Calculated properties

| Formula | Space group | Method | Formation energy [eV per atom] |
|---|---|---|---|
| Co4 Sn12 Y1 | Im-3 | DFT (r2SCAN) | 0.03 |
| Ba1 Sr2 Zn2 | C2/c | DFT (r2SCAN) | -0.12 |
| C2 Ti1 Zr1 | R-3m | DFT (r2SCAN) | -0.93 |
| ZrAuSn2 | P4/mmm | DFT (r2SCAN) | -0.31 |
| Ag7S2ClF2 | Imm2 | DFT (r2SCAN) | -0.54 |
| Mg1 O6 Pd1 Y2 | R-3 | DFT (r2SCAN) | -2.66 |
| La3 Ni2 Si4 Zn2 | Immm | DFT (r2SCAN) | -0.73 |
| Se1 Te1 Zr1 | P3m1 | r²SCAN+rVV10 | -1.31 |
| BaAuZn | P63/mmc | DFT (r2SCAN) | -0.59 |
| Zr3NiAl3Si2 | P-62m | DFT (r2SCAN) | -0.75 |
| Ag1 F6 H2 | C2/m | r²SCAN+rVV10 | -1.22 |
| La3 Pd1 Zn1 | C2/m | DFT (r2SCAN) | -0.45 |
| Ag1 F6 K2 Pd1 | Fm-3m | DFT (r2SCAN) | -2.11 |
| Na2TlCrBr6 | R3 | r²SCAN+U+rVV10 | -1.25 |
| Br6 Fr2 Mo1 | Fm-3m | r²SCAN+U+rVV10 | -1.36 |
| Ga1 La3 Ni3 | Cmcm | DFT (r2SCAN) | -0.40 |